Simulation summary

Formula, Case, Method, Remark, Result
*CH3NC(CH3)O + *O → *CH3C(O)NCH2 + *OH on Ru(0001), -, RPBE//rev-vdW-DF2, -, activation energy E_a (reference: reactants adsorbed separately) 1.53 eV
chlorine-assisted abstraction N2H4* + Cl* → NH2NH* + HCl* on Mo(110) precovered with 8.9 Cl per nm², surface cell area 1.12 nm², RPBE//rev-vdW-DF2, "the layer rearranges into a higher form than its reference, and a lower one may exist; the barrier may be too high, as the path starts above the reactants' lowest state", activation energy E_a (reference: reactants adsorbed separately) 0.33 eV; transition-state energy relative to the separately adsorbed products 0.81 eV